DFT results

1. cubic Cu (Fm-3m), decohesion at a (100) layer of palladium atoms substituting for copper, Pd areal density 3.92 nm⁻², i.e. 1 per 4 in-plane primitive cells, uncharged cell, interlayer spacing 1.79 Å at the cut: RPBE on rescaled r²SCAN geometries (remark: not checked against measurements) relaxed cleavage energy (sum over both faces) 2.47 J/m²